Simulation summary

Crystal; System; Method; Remark; Mean jump distance along the easiest infinite diffusion path [Å]
one bromine atom introduced into the amorphous TaN structure; mean of the model structures; r2SCAN on a learned potential's geometries; a learned potential made the glass; 1.0
one oxygen atom introduced into the amorphous Ti47N33O20 structure; mean of the model structures; r2SCAN on a learned potential's geometries; "one hop may have a higher saddle; an unconverged hop may be higher; exchange with the host's own atoms wasn't searched, and may be easier; a learned potential made the glass"; 1.1